L10 CoPt (space group P4/mmm), at p = 1.5 GPa by GGA-PBEsol -> computed energy band gap 0.00 eV; vs experiment: CoPt (phase not stated) at ambient pressure: band gap 0 eV (metallic, no gap)
sphalerite (ZnS), +2.4% (001) biaxial strain by r²SCAN -> computed energy band gap 2.32 eV; vs experiment: unstrained ZnS (cubic, F-43m): band gap 3.8 eV (single crystal)